Formula & Space group & Functional & Remark & Result \\
\hline
ordered Ge0.5625Si0.4375 & P3m1, no. 156 & r2SCAN meta-GGA & - & lattice parameter along the a axis 3.926 angstrom; c-axis lattice parameter 25.78 angstrom; ρ_calc 4.103 g/cc; average nearest-neighbor distance 2.394 angstrom \\
Sc2Al3P3S3 & Pmm2, no. 25 & N12 & doubtful & m_h* (harmonic average over directions) 1.484 m_0 \\